{"compound": "melt-quenched amorphous 95SiO2–5MgO (mol%)", "method": "a learned potential", "dens. [g/cm3]": 2.209, "atomic density [atoms/nm³]": 66.40, "mean coordination number (CN) of cations": 4.02}
{"compound": "melt-quenched amorphous As25Ga15S60", "method": "a learned potential", "dens. [g/cm3]": 3.127, "atomic density [atoms/nm³]": 38.88, "⟨r⟩": 2.627}
{"compound": "melt-quenched amorphous 85TiO2–15ZrO2 (mol%)", "method": "r2SCAN with HSE06's shift", "remark": "a learned potential made the glass", "calculated Tauc band gap [eV]": 4.09, "refractive index at 633 nm": 2.407}
{"compound": "melt-quenched amorphous 26.8B2O3–18.1Na2O–31.9SiO2–23.2GeO2 (mol%)", "method": "r2SCAN with HSE06's shift", "remark": "a learned potential made the glass", "calculated Tauc band gap [eV]": 5.61, "refractive index at 633 nm": 1.517}